With DFT (r2SCAN), we obtain for Ni4SiSn7Sr4 (space group Cm, monoclinic) a density of states within about 0.4 eV of the Fermi level of 0.470 states/eV per atom, a shear modulus (Hill average) of 35.18 GPa, a Young's modulus (Hill average) of 89.70 GPa, a highest zone-centre vibration of the computed cell of 332.7 cm⁻¹, an energy of mixing from SrNiSi2 and SrNiSn2 in the Cmcm structure of 16.65 meV/atom and a Poisson's ratio (Hill average) of 0.275.
Calculations on H_i⁰ in CMn6N2 (space group P-31m, trigonal) (27 atoms per supercell) with WC yield a density of states within about 0.4 eV of the Fermi level of 0.714 states/eV per atom, a spin polarisation near the Fermi level of 9.87 %, a net spin moment of the cell of 37.32 μB and a largest spin moment on one atom of 2.157 μB.
With DFT (PBEsol), we obtain for a neutral Ru vacancy (next to 3 In and 6 La) in LaRuIn (space group P31m) (27-atom cell) a density of states within about 0.4 eV of the Fermi level of 0.775 states/eV per atom.
Calculations on GeLa2SiZn6 (space group Amm2, orthorhombic) with WC yield a density of states within about 0.4 eV of the Fermi level of 0.279 states/eV per atom and an energy of mixing from LaZn3Si and LaZn3Ge in the I4mm structure of 0.005 meV/atom.
Calculations on B2 nickel monoaluminide with OFR2 yield a density of states within about 0.4 eV of the Fermi level of 0.450 states/eV per atom.
Calculations on Pt_Pd (site 2 of 4) in Ni2Pd9Te (space group P4/mmm, tetragonal) (site fraction 1/18) with DFT (PBEsol) yield a density of states within about 0.4 eV of the Fermi level of 1.329 states/eV per atom, a spin polarisation near the Fermi level of -26.88 %, a net spin moment of the cell of 4.763 μB and a largest spin moment on one atom of 0.682 μB.
Calculations on vanadium replacing Nb (site 2 of 2) in Nb3S6Sn (space group P6322, hexagonal) (site fraction 1/12) with SG4 yield a density of states within about 0.4 eV of the Fermi level of 0.346 states/eV per atom.
Calculations on V_Pt⁰ (site 2 of 5) in Mg3Pt12Sc (space group P4/mmm, tetragonal) (32 atoms per supercell) with DFT (PBEsol) yield a density of states within about 0.4 eV of the Fermi level of 0.754 states/eV per atom.
Calculations on Rh_Sc⁰ (8-fold site) in CuRh4Sc3 (space group R-3m, rhombohedral) (32 atoms per supercell) with vdW-DF2 yield a density of states within about 0.4 eV of the Fermi level of 0.632 states/eV per atom.
With rVV10, we obtain for Pt_Pd in InPdTi6 (space group Pm-3, cubic) (site fraction 1/4) a density of states within about 0.4 eV of the Fermi level of 1.369 states/eV per atom.
Calculations on V_Mg⁰ in In9Mg2Sr3 (space group C2/m, monoclinic) (28 atoms per supercell) with HSE03 yield a density of states within about 0.4 eV of the Fermi level of 0.345 states/eV per atom.
Calculations on Ru3IrCu2Al6 (space group P4mm) with SG4 yield a density of states within about 0.4 eV of the Fermi level of 0.429 states/eV per atom.
Calculations on Ag10CuPd7 (space group P1, triclinic) (two solute atoms far from each other) with hybrid DFT (HSE06) yield a density of states within about 0.4 eV of the Fermi level of 0.228 states/eV per atom.
With DFT-LDA, we obtain for Ge_C (site 6 of 7) in C7Nb3Ta2V2 (space group R3m, rhombohedral) (dopant: Ge, 14.3%) a density of states within about 0.4 eV of the Fermi level of 0.469 states/eV per atom.
With WC, we obtain for ZrTa3C4 (space group Pmmm) a density of states within about 0.4 eV of the Fermi level of 0.315 states/eV per atom.
With DFT (r2SCAN), we obtain for D019 SnTi3 a density of states within about 0.4 eV of the Fermi level of 1.103 states/eV per atom.
With DFT (PBEsol), we obtain for V_In⁰ in InIrO4 (space group I41md, tetragonal) (24 atoms per supercell) a density of states within about 0.4 eV of the Fermi level of 0.607 states/eV per atom.
With HISS, we obtain for Lu substituting for Y in MgY2Sn9 (space group P4/mmm) (1 in 4) a density of states within about 0.4 eV of the Fermi level of 0.383 states/eV per atom.
Calculations on F_S in AsCu3S4 (space group P-43m, cubic) (site fraction 1/16) with HSEsol (remark: doubtful: the average over energy may be far from the value at the Fermi level itself, and can even change the other way) yield a density of states within about 0.4 eV of the Fermi level of 0.212 states/eV per atom.
With DFT-LDA, we obtain for B6C (space group R-3m, rhombohedral) (remark: doubtful: the average over energy may be far from the value at the Fermi level itself, and can even change the other way) a density of states within about 0.4 eV of the Fermi level of 0.157 states/eV per atom.
With r2SCAN-L, we obtain for Pt2STe3 (space group C2/m, monoclinic) a density of states within about 0.4 eV of the Fermi level of 0.251 states/eV per atom.
Calculations on Al8InSr5 (space group R-3m, rhombohedral) with hybrid DFT (HSE06) yield a density of states within about 0.4 eV of the Fermi level of 0.368 states/eV per atom.
With HISS, we obtain for Au_Cu (site 4 of 4) in Ag2AlCu2 (space group P3m1, trigonal) (dopant: Au, 25%) a density of states within about 0.4 eV of the Fermi level of 0.221 states/eV per atom.
Calculations on V substituting for Ge in Hf5Ge3 (space group P63/mcm) (1 in 12) with DFT (r2SCAN) yield a density of states within about 0.4 eV of the Fermi level of 0.530 states/eV per atom.